Simulation summary

When FePt₂Ni₄ [C2/m, #12] is calculated with PET-OMat-S (machine-learned potential), the lowest optical phonon at the zone centre (negative if imaginary) is 94.70 cm⁻¹. We ran PET-MAD-S 1.6 (machine-learned potential) on Cu₈Ge [I4/mmm, #139] and found that its lowest optical phonon at the zone centre (negative if imaginary) is 125.3 cm⁻¹. We ran SevenNet-0 (machine-learned potential) on Pb₄Hf₃RuO₁₂ [P4/mmm, #123] and found that its lowest optical phonon at the zone centre (negative if imaginary) is -122.5 cm⁻¹. We ran MACE-MPA-0 (machine-learned potential) on ZnIn₂SnO₆ [R3, #146] and found that its lowest optical phonon at the zone centre (negative if imaginary) is 102.5 cm⁻¹. When Co7Ge [Pmm2] is calculated with MACE-MPA-0 (machine-learned potential), the lowest optical phonon at the zone centre (negative if imaginary) is 110.2 cm⁻¹. We ran GFN1-xTB (tight binding) on Sn₅SiGe₆ [P3m1, #156] and found that its lowest optical phonon at the zone centre (negative if imaginary) is 22.93 cm⁻¹. We ran rigid-ion Morse (force field) on Sr₃Al₂O₆ (tristrontium aluminate) [I4/mmm, #139] and found that its lowest optical phonon at the zone centre (negative if imaginary) is 80.98 cm⁻¹. We ran PET-OMat-S (machine-learned potential) on Mg₈Al [I4/mmm, #139] and found that its lowest optical phonon at the zone centre (negative if imaginary) is 137.4 cm⁻¹. When CdMnSSe [Pmm2, #25] is calculated with SevenNet-l3i5 (machine-learned potential), the lowest optical phonon at the zone centre (negative if imaginary) is 33.55 cm⁻¹. When LaNiAs2 [P4/nmm] is calculated with MACE-MPA-0 (machine-learned potential), the lowest optical phonon at the zone centre (negative if imaginary) is -137.2 cm⁻¹. We ran PBEsol on FeIr₄Mg₃ [P4/mmm, #123] and found that its lowest optical phonon at the zone centre (negative if imaginary) is 64.26 cm⁻¹. We ran PET-MAD-S 1.6 (machine-learned potential) on Nb₃MoC₄ [R3̄m, #166] and found that its lowest optical phonon at the zone centre (negative if imaginary) is 42.16 cm⁻¹. We ran PBEsol on YPt₄Ag [F4̄3m, #216] and found that its lowest optical phonon at the zone centre (negative if imaginary) is 48.26 cm⁻¹. When Mg₃Pt₂Ga₄ [C2/m, #12] is calculated with PET-OMat-S (machine-learned potential), the lowest optical phonon at the zone centre (negative if imaginary) is 62.29 cm⁻¹. When Pd₃Cu₇ [C2/m, #12] is calculated with MEAM (force field), the lowest optical phonon at the zone centre (negative if imaginary) is 82.81 cm⁻¹. We ran PBEsol on MnBi2AlO6 [R3] and found that its lowest optical phonon at the zone centre (negative if imaginary) is -178.6 cm⁻¹.